Computed values

When interstitial hydrogen in amorphous indium gallium zinc oxide (In:Ga:Zn = 5:1:3) is calculated with HSE06 (remark: a learned potential made the glass; not checked against measurements; the RPA puts such levels lower in energy), the standard deviation over sites of the transition level (+1/-1, counting only the hydride at -1) is 0.19 eV.
When a substitutional nitrogen impurity (N_O) in amorphous In-Ga-Zn-O of composition In:Ga:Zn = 1:1:4 is calculated with r2SCAN (remark: a learned potential made the glass; not checked against measurements, and a related check on crystals missed; a single hole may be bound too weakly), the standard deviation over sites of the transition level (+1/0) is 0.34 eV, the standard deviation over sites of the transition level (0/-1) is 0.29 eV, the standard deviation over sites of the transition level above valence band (+1/0) is 0.31 eV and the standard deviation over sites of the transition level above valence band (0/-1) is 0.31 eV.
When interstitial H in amorphous In-Zn oxide (In:Zn = 2:1) is calculated with r2SCAN (remark: a learned potential made the glass; not checked against measurements; the RPA puts such levels lower in energy; some of its traps are shallow in r2SCAN, and may ionise in a larger cell), the standard deviation over sites of the transition level (+1/-1) is 0.24 eV, the standard deviation over sites of the transition level (+1/-1, after any downhill hop at each charge) is 0.24 eV and the standard deviation over sites of the transition level (+1/-1, counting only the hydride at -1) is 0.23 eV.
We ran DD-PBE0 on a doubly H-occupied O vacancy in amorphous indium gallium zinc oxide (In:Ga:Zn = 2:1:1) (remark: a learned potential made the glass; not checked against measurements) and found that its standard deviation over sites of the transition level (+2/0) is 0.20 eV and its standard deviation over sites of the transition level (+2/0, after any downhill hop at each charge) is 0.26 eV.
We ran HSE06 on substitutional F on the O site in amorphous In-Zn-O (In:Zn = 5:1) (remark: a learned potential made the glass; not checked against measurements; some sites trap no further electrons; some of its traps are shallow in r2SCAN, and may ionise in a larger cell) and found that its standard deviation over sites of the transition level (+1/-1) is 0.34 eV.
We ran HSE06 (relaxed in HSE06) on interstitial O in amorphous In-Ga-O with an In/Ga atomic ratio of 1/5 (remark: a learned potential made the glass; not checked against measurements, and a related check on crystals missed) and found that its standard deviation over sites of the transition level (0/-2) is 0.22 eV, its standard deviation over sites of the transition level (0/-1) is 0.31 eV, its standard deviation over sites of the transition level (-1/-2) is 0.21 eV, its standard deviation over sites of the transition level above valence band (0/-2) is 0.24 eV, its standard deviation over sites of the transition level above valence band (0/-1) is 0.31 eV and its standard deviation over sites of the transition level above valence band (-1/-2) is 0.26 eV.
We ran HSE06 on interstitial H in amorphous Ga-Zn-O with an Ga/Zn atomic ratio of 2/1 (remark: a learned potential made the glass; not checked against measurements; the RPA puts such levels lower in energy) and found that its standard deviation over sites of the transition level (+1/-1) is 0.19 eV, its standard deviation over sites of the transition level (+1/-1, after any downhill hop at each charge) is 0.20 eV and its standard deviation over sites of the transition level (+1/-1, counting only the hydride at -1) is 0.21 eV.
We ran HSE06 on H_O in a-InZnO (In:Zn = 1:5) (remark: a learned potential made the glass; not checked against measurements; the RPA puts such levels lower in energy; leaves out sites that trap nothing; some of its traps are shallow in r2SCAN, and may ionise in a larger cell) and found that its standard deviation over sites of the transition level (+1/-1) is 0.34 eV and its standard deviation over sites of the transition level (+1/-1, after any downhill hop at each charge) is 0.34 eV.
When a substitutional fluorine impurity (F_O) in amorphous In-Ga-Zn-O of composition In:Ga:Zn = 5:1:6 is calculated with r2SCAN (remark: a learned potential made the glass; not checked against measurements; some sites trap no further electrons; some of its traps are shallow in r2SCAN, and may ionise in a larger cell), the standard deviation over sites of the transition level (+1/-1) is 0.29 eV.
We ran DD-PBE0 on an O vacancy in amorphous In-Ga-Zn oxide (In:Ga:Zn = 1:2:1) (remark: a learned potential made the glass; not checked against measurements) and found that its standard deviation over sites of the transition level (+2/0) is 0.37 eV, its standard deviation over sites of the transition level (+2/0, after any downhill hop at each charge) is 0.38 eV and its standard deviation over sites of the transition level (+2/0, with both charges kept at one site) is 0.34 eV.
When F on O's site in amorphous InGaZnO4 of low density (5.24 g/cm³) is calculated with r2SCAN (remark: a learned potential made the glass; not checked against measurements; some of its traps are shallow in r2SCAN, and may ionise in a larger cell), the standard deviation over sites of the transition level (+1/-1) is 0.19 eV.
When interstitial hydrogen in amorphous indium gallium zinc oxide (In:Ga:Zn = 4:2:3) is calculated with r2SCAN (remark: a learned potential made the glass; not checked against measurements; the RPA puts such levels lower in energy; some of its traps are shallow in r2SCAN, and may ionise in a larger cell), the standard deviation over sites of the transition level (+1/-1) is 0.19 eV and the standard deviation over sites of the transition level (+1/-1, after any downhill hop at each charge) is 0.18 eV.
When substitutional F on the O site in amorphous In-Ga-O (In:Ga = 3:1) is calculated with HSE06 (remark: a learned potential made the glass; not checked against measurements; some sites trap no further electrons; some of its traps are shallow in r2SCAN, and may ionise in a larger cell), the standard deviation over sites of the transition level (+1/-1) is 0.39 eV.
When an O vacancy holding two H in amorphous Ga2O3 is calculated with HISS (remark: a learned potential made the glass; not checked against measurements), the standard deviation over sites of the transition level (+2/0) is 0.11 eV and the standard deviation over sites of the transition level (+2/0, after any downhill hop at each charge) is 0.13 eV.
When an O vacancy holding two H in amorphous In-Ga-Zn oxide (In:Ga:Zn = 1:1:2) is calculated with HSE06 (remark: a learned potential made the glass; not checked against measurements; the RPA puts such levels lower in energy), the standard deviation over sites of the transition level (+2/0) is 0.22 eV and the standard deviation over sites of the transition level (+2/0, after any downhill hop at each charge) is 0.26 eV.
When a substitutional fluorine impurity (F_O) in amorphous In-Ga-Zn-O of composition In:Ga:Zn = 1:4:1 is calculated with r2SCAN (remark: a learned potential made the glass; not checked against measurements; some of its traps are shallow in r2SCAN, and may ionise in a larger cell), the standard deviation over sites of the transition level (+1/-1) is 0.23 eV.
We ran HISS on missing oxygen atom in amorphous Ga-Zn oxide with an Ga-to-Zn atomic ratio of 1:1 (remark: a learned potential made the glass; not checked against measurements) and found that its standard deviation over sites of the transition level (+2/0) is 0.48 eV, its standard deviation over sites of the transition level (+2/0, after any downhill hop at each charge) is 0.39 eV and its standard deviation over sites of the transition level (+2/0, with both charges kept at one site) is 0.39 eV.
We ran HSE06 (relaxed in HSE06) on interstitial O in amorphous In-Ga-O with an In/Ga atomic ratio of 1/1 (remark: a learned potential made the glass; not checked against measurements, and a related check on crystals missed) and found that its standard deviation over sites of the transition level (0/-2) is 0.18 eV, its standard deviation over sites of the transition level (0/-1) is 0.30 eV, its standard deviation over sites of the transition level (-1/-2) is 0.28 eV, its standard deviation over sites of the transition level above valence band (0/-2) is 0.19 eV, its standard deviation over sites of the transition level above valence band (0/-1) is 0.28 eV and its standard deviation over sites of the transition level above valence band (-1/-2) is 0.32 eV.
When interstitial H in amorphous In-Ga-Zn oxide (In:Ga:Zn = 1:3:6) is calculated with HISS (remark: a learned potential made the glass; not checked against measurements; some of its traps are shallow in r2SCAN, and may ionise in a larger cell), the standard deviation over sites of the transition level (+1/-1) is 0.24 eV and the standard deviation over sites of the transition level (+1/-1, after any downhill hop at each charge) is 0.24 eV.
When substitutional N on the O site in amorphous In-Zn-O (In:Zn = 1:2) is calculated with DD-PBE0 (remark: a learned potential made the glass; not checked against measurements, and a related check on crystals missed; a single hole may be bound too weakly), the standard deviation over sites of the transition level (+1/0) is 0.34 eV, the standard deviation over sites of the transition level (0/-1) is 0.32 eV, the standard deviation over sites of the transition level above valence band (+1/0) is 0.35 eV and the standard deviation over sites of the transition level above valence band (0/-1) is 0.35 eV.
We ran HSE06 (relaxed in HSE06) on interstitial H in amorphous Ga-Zn-O with an Ga/Zn atomic ratio of 5/1 (remark: a learned potential made the glass; not checked against measurements; the RPA puts such levels lower in energy) and found that its standard deviation over sites of the transition level (+1/-1, counting only the hydride at -1) is 0.20 eV.
When an O vacancy holding two H in amorphous Ga-Zn oxide (Ga:Zn = 1:5) is calculated with HISS (remark: a learned potential made the glass; not checked against measurements), the standard deviation over sites of the transition level (+2/0) is 0.40 eV and the standard deviation over sites of the transition level (+2/0, after any downhill hop at each charge) is 0.40 eV.
We ran r2SCAN on N on O's site in amorphous In-Zn oxide (In:Zn = 1:1) (remark: a learned potential made the glass; not checked against measurements, and a related check on crystals missed) and found that its standard deviation over sites of the transition level (+1/-1) is 0.20 eV and its standard deviation over sites of the transition level above valence band (+1/-1) is 0.25 eV.
When a doubly H-occupied O vacancy in amorphous indium gallium zinc oxide (In:Ga:Zn = 3:2:1) is calculated with DD-PBE0 (remark: a learned potential made the glass; not checked against measurements), the standard deviation over sites of the transition level (+2/0) is 0.18 eV and the standard deviation over sites of the transition level (+2/0, after any downhill hop at each charge) is 0.24 eV.
We ran HSE06 (relaxed in HSE06) on two H trapped at one O vacancy in amorphous In–Ga–O with an In:Ga cation ratio of 2:1 (remark: a learned potential made the glass; not checked against measurements; the RPA puts such levels lower in energy) and found that its standard deviation over sites of the transition level (+2/0) is 0.14 eV and its standard deviation over sites of the transition level (+2/0, after any downhill hop at each charge) is 0.17 eV.
We ran HSE06 (relaxed in HSE06) on interstitial hydrogen in amorphous indium gallium zinc oxide (In:Ga:Zn = 2:1:2) (remark: a learned potential made the glass; not checked against measurements; the RPA puts such levels lower in energy; some of its traps are shallow in r2SCAN, and may ionise in a larger cell) and found that its standard deviation over sites of the transition level (+1/-1) is 0.24 eV and its standard deviation over sites of the transition level (+1/-1, after any downhill hop at each charge) is 0.23 eV.
When interstitial H in amorphous Ga-Zn-O with an Ga/Zn atomic ratio of 1/2 is calculated with DD-PBE0 (remark: a learned potential made the glass; not checked against measurements), the standard deviation over sites of the transition level (+1/-1, counting only the hydride at -1) is 0.16 eV.
We ran DD-PBE0 on a doubly H-occupied O vacancy in amorphous indium gallium zinc oxide (In:Ga:Zn = 3:1:2) (remark: a learned potential made the glass; not checked against measurements) and found that its standard deviation over sites of the transition level (+2/0) is 0.20 eV and its standard deviation over sites of the transition level (+2/0, after any downhill hop at each charge) is 0.21 eV.